Within MACE-MPA-0 (machine-learned potential), Y2Co2Ga (No. 65) (remark: without LO-TO splitting) is found to have a highest phonon wavenumber at q = 0 (without LO–TO splitting) of 220 1/cm. Within SOGGA, a neutral Rh-on-Y antisite in Y2Rh3Si (No. 194) (36-atom cell) is found to have a density of states N(E) averaged over approximately EF ± 0.4 eV of 0.591 states/eV per atom. La3Ni2N3P2 (No. 139) was studied in r²SCAN, where its a equals 3.803 Å, its unit-cell parameter c equals 21.40 Å, its theoretical density equals 6.845 g/cm³, its nearest-neighbor distance averaged over all atoms equals 2.171 Å and its shortest interatomic distance d_min equals 1.710 Å. V2ZnN (No. 194) was studied in HSE06 (remark: doubtful: it includes the strain energy of another functional's geometry), where its formation energy equals -0.71 eV/atom. Within HSE06, Lu8C3N (No. 166) is found to have a formation energy of -0.66 eV/atom. A neutral Ti vacancy in TiWMn4 (No. 216) (24-atom cell) was studied in HSE06, where its density of states N(E) averaged over approximately EF ± 0.4 eV equals 0.804 states/eV per atom. Within vdW-DF3-opt1, VNiGa2 (P4/mmm) is found to have a theoretical band gap of 0.00 eV. Within r²SCAN, TiPtCo2 (No. 11) is found to have an atomic volume of 13.1 Å3/atom. Within DD-r2SCANH, a neutral Se vacancy (site 3 of 4) in MgPb2Se3 (P-3m1) (48-atom cell) is found to have a theoretical width of the largest electronic gap close to EF of 0.694 eV and a theoretical energy gap between occupied and unoccupied states of 0.694 eV. Within PBEsol, the neutral Ag self-interstitial in Ag3VS3Se (No. 160) (32-atom cell) is found to have a largest displacement of a host atom of 0.182 Å. Within HSE06, a substitutional Mg impurity at the Ti site in L12 TiPt3 (No. 221) (1 in 8) (remark: doubtful) is found to have a density of states N(E) averaged over approximately EF ± 0.4 eV of 0.236 states/eV per atom. Within SevenNet-l3i5+D3(BJ) (machine-learned potential), a neutral In-on-Bi antisite in InBiO4 (P2/c) (24-atom cell, from the pure elements) is found to have an energy of formation of 1.00 eV.